According to PBEsol, VW₇Mo₄Pd₄ (No. 107) has an isotropic shear modulus μ (Hill approximation) of 99.27 GPa, an aggregate Young's modulus Y (VRH) of 266.3 GPa, an energy of mixing ΔE_mix (reference states: V₂MoPd and W₂MoPd, both in space group P4/nmm) of 3.214 meV/atom, a polycrystalline Poisson's ratio ν (Hill average) of 0.342, an isotropic aggregate V_P of 5.291 km/s and a transverse sound velocity v_t of the polycrystalline aggregate of 2.596 km/s.
At the r2SCAN level, Ta substituting for Zr in Zr4PtSi (P4/mcc) (12.5% Ta) shows an electronic DOS in a window of about ±0.4 eV centered on the Fermi energy of 0.827 states/eV per atom.
At the HSE06 level, a neutral Ag antisite on the In site (AgIn) in AgInBi (No. 216) (24-atom cell, from the pure elements) (remark: doubtful: it includes the strain energy of another functional's geometry) shows a formation enthalpy of 0.13 eV.
According to HSE06, Ba₃FeO₄ (No. 167) has an a of 7.876 angstrom and a lattice constant c of 16.78 angstrom.